First-principles data

Crystal, Case, Method, Remark, Total electron-impact ionization cross section at 50 eV [Å²], Total electron-impact ionization cross section at 70 eV [Å²], Total electron-impact ionization cross section at 100 eV [Å²], Total electron-impact ionization cross section at 200 eV [Å²], Total electron-impact ionization cross section at 500 eV [Å²], Total electron-impact ionization cross section at 1000 eV [Å²]
gaseous MnCp2, name: bis(cyclopentadienyl)manganese, binary-encounter-Bethe (BEB) theory on Hartree-Fock orbitals with an ωB97M-V threshold, not checked against measurements; its ionization threshold is unsure; Hartree-Fock's electronic state may differ from DFT's; a ground state's spin is unsure, 24.0, 25.4, 24.8, 20.0, 11.9, 7.29
gaseous TiCl(OMe)2, name: chlorodimethoxotitanium, binary-encounter-Bethe (BEB) theory on Hartree-Fock orbitals with an ωB97M-V threshold, not checked against measurements; Hartree-Fock's electronic state may differ from DFT's, 14.8, 15.8, 15.6, 12.7, 7.62, 4.66
gaseous TiF(NH3), name: amminefluorotitanium, binary-encounter-Bethe (BEB) theory on Hartree-Fock orbitals with an ωB97M-V threshold, not checked against measurements; Hartree-Fock's electronic state may differ from DFT's; a ground state's spin is unsure, 7.70, 8.14, 8.05, 6.69, 4.13, 2.56
gaseous C5Me5H, name: pentamethylcyclopentadiene, binary-encounter-Bethe (BEB) theory on Hartree-Fock orbitals with an ωB97M-V threshold, not checked against measurements, 22.9, 24.4, 23.7, 18.7, 10.9, 6.60
gaseous Ti(C5Me5)(OMe), name: methoxo(pentamethylcyclopentadienyl)titanium, binary-encounter-Bethe (BEB) theory on Hartree-Fock orbitals with an ωB97M-V threshold, not checked against measurements; Hartree-Fock's electronic state may differ from DFT's, 30.0, 31.9, 31.3, 25.0, 14.8, 8.99
gaseous GaH(OtBu), name: (tert-butoxo)hydridogallium, binary-encounter-Bethe (BEB) theory on Hartree-Fock orbitals with an ωB97M-V threshold, not checked against measurements, 14.1, 15.2, 14.9, 12.1, 7.37, 4.57
gaseous Ru(iPrCp)2, name: bis(isopropylcyclopentadienyl)ruthenium, binary-encounter-Bethe (BEB) theory on Hartree-Fock orbitals with an ωB97M-V threshold, not checked against measurements; Hartree-Fock's electronic state may differ from DFT's, 41.1, 43.4, 42.2, 33.5, 19.6, 11.9
gaseous BaMe2, name: dimethylbarium, binary-encounter-Bethe (BEB) theory on Hartree-Fock orbitals with an ωB97M-V threshold, "not checked against measurements; too low, as an outer core shell is left out", 13.2, 12.9, 11.8, 8.62, 4.75, 2.80
gaseous TeEt2, name: diethyltellurium, binary-encounter-Bethe (BEB) theory on Hartree-Fock orbitals with an ωB97M-V threshold, not checked against measurements, 16.2, 16.6, 15.7, 11.9, 6.78, 4.06